Compound  Method  Remark  Reaction energy (each species adsorbed separately) [eV]
reaction Mo((CH3)3CN)2Cl* + AlH3Cl* → MoH((CH3)3CN)2Cl* + AlH2Cl* on Mo(110)  optB88-vdW//rev-vdW-DF2  this method puts whole depositions too far uphill; a bond is so stretched that an adsorbate may be little more than its pieces; a ligand is bound by another atom than usual  -0.86